First-principles data

Compound  Symmetry  Case  Theory  Result  experiment
tetragonal MnLiCsSe2  I-4m2, no. 119  -  r²SCAN+rVV10  density 4.45 g/cm³; cohesive energy 3.59 eV/atom  -
hexagonal Al9Co2La  P6/mmm, no. 191  -  r²SCAN  density 4.06 g/cm³; energy above competing phases -16 meV/atom; cohesive energy 4.23 eV/atom; states at Fermi level 0.30 per eV per atom  -
orthorhombic SnNiSb2  Immm, no. 71  -  r²SCAN  density 7.32 g/cm³; energy above competing phases 39 meV/atom; cohesive energy 3.36 eV/atom; states at Fermi level 0.37 per eV per atom  -
Mo2Ni3Si  P63/mmc  -  PBE  density 8.93 g/cm³; energy above competing phases -33 meV/atom; cohesive energy 5.58 eV/atom; states at Fermi level 1.08 per eV per atom  -
KVO3  Cmcm  -  r²SCAN  density 2.61 g/cm³; energy above competing phases 12 meV/atom; cohesive energy 5.34 eV/atom  KVO3 (orthorhombic, Pbcm): density = 2.848 g/cm³ (calculated from measured cell, X-ray density)
orthorhombic ZnYCsTe3  Cmcm, no. 63  -  r²SCAN+rVV10  density 5.21 g/cm³; energy above competing phases -20 meV/atom; cohesive energy 3.70 eV/atom  density = 5.229 g/cm³ (orthorhombic, 153 K, X-ray density)
monoclinic CoNa2O3  C2/m, no. 12  -  r²SCAN+U  density 4.21 g/cm³; energy above competing phases 42 meV/atom  -
rhombohedral BeBON  R3m, no. 160  -  PBE  density 3.21 g/cm³; energy above competing phases 158 meV/atom; cohesive energy 6.43 eV/atom  -
Ta3Ni3Si2B  P-62m  -  r²SCAN  density 11.52 g/cm³; cohesive energy 6.44 eV/atom; states at Fermi level 0.80 per eV per atom  -
orthorhombic Ta3Fr2O5Cl7  Amm2, no. 38  no spin  rev-vdW-DF2  density 5.33 g/cm³  -
CaNiSi2O6  C2/c  -  r²SCAN  density 3.82 g/cm³; energy above competing phases -10 meV/atom; cohesive energy 6.10 eV/atom  -
monoclinic AlZn2Li5  P21/m, no. 11  -  PBE  density 2.54 g/cm³; energy above competing phases 5 meV/atom; cohesive energy 1.89 eV/atom; states at Fermi level 0.31 per eV per atom  -
tetragonal MnSbO4  I41md, no. 109  -  r²SCAN  density 6.05 g/cm³; energy above competing phases 8 meV/atom; cohesive energy 4.64 eV/atom; states at Fermi level 0.12 per eV per atom  -
rhombohedral CrK4Se2Cl3  R-3m, no. 166  -  r²SCAN+rVV10  density 2.97 g/cm³; energy above competing phases 46 meV/atom; cohesive energy 3.46 eV/atom  -
orthorhombic CdCa2Sb2  Pnma, no. 62  -  r²SCAN+rVV10  density 4.95 g/cm³; energy above competing phases -53 meV/atom; cohesive energy 3.23 eV/atom  -
Mg3Rh5B2  P4/mbm  -  PBE  density 7.60 g/cm³; energy above competing phases -36 meV/atom; cohesive energy 5.12 eV/atom; states at Fermi level 0.32 per eV per atom  -
triclinic Hg3O2  P-1, no. 2  -  PBEsol  density 11.77 g/cm³  -
Th4O4Te3  I4/mmm  no spin  r²SCAN  density 9.63 g/cm³; cohesive energy 6.71 eV/atom; states at Fermi level 0.518 per eV per atom  -
hexagonal GaCrVC  P63mc, no. 186  -  r²SCAN  density 6.55 g/cm³; energy above competing phases 40 meV/atom; cohesive energy 4.98 eV/atom; states at Fermi level 0.45 per eV per atom  -
cubic ordered Na0.5Li0.5BaH3  Fm-3m, no. 225  -  r²SCAN  density 3.71 g/cm³; cohesive energy 2.62 eV/atom  -
K2CuCrF6  Fm-3m  -  r²SCAN+U  density 3.76 g/cm³; energy above competing phases 46 meV/atom  -
cubic ZnCl2  Fd-3m, no. 227  -  r²SCAN  density 3.51 g/cm³; energy above competing phases 38 meV/atom; cohesive energy 2.70 eV/atom  ZnCl2 (phase not stated): density = 2.907 g/cm³ (298 K), cohesive energy = 2.67 eV per atom
Fe2NiPd  P4/mmm  -  PBE  density 9.11 g/cm³; energy above competing phases 29 meV/atom; cohesive energy 4.61 eV/atom; states at Fermi level 0.63 per eV per atom  -
YTiO3  R3c  -  r²SCAN  density 5.16 g/cm³; energy above competing phases 79 meV/atom; cohesive energy 6.94 eV/atom; states at Fermi level 0.19 per eV per atom  -